Calculated properties

1. CuCr2F7 (space group C2/c): PBE+U largest spin moment on one atom 2.910 μB
2. CdMnS2 (space group I-42d): r2SCAN largest spin moment on one atom 4.279 μB
3. Rb2CoTe2O6 (space group C2/m): r2SCAN largest spin moment on one atom 2.710 μB
4. As2FeAlO6 (space group R3m): HSE06 largest spin moment on one atom 4.213 μB
5. BaMn3Co4O12 (space group Im-3): r2SCAN largest spin moment on one atom 3.810 μB
6. VCuCl2F (space group C2/m): HSE06 largest spin moment on one atom 2.646 μB
7. cubic CoZrF6: HSE06 largest spin moment on one atom 2.792 μB
8. BaSrFeBiO6 (space group F-43m), (001)-plane biaxial strain: +3.6%, cell clamped out of plane: LDA (remark: not the ground state) largest spin moment on one atom 2.535 μB